Computed values

substitutional S on Si sites at the Σ11 (113)[1-10] symmetric tilt grain boundary of fluorite-type CoSi$_{2}$, Si-site substitution at the site of greatest compression, GB area per solute 0.94 nm²; r²SCAN (remark: not checked against measurements); solute segregation energy, referenced to a substitutional site in bulk CoSi$_{2}$ (negative values favour segregation): 0.05 eV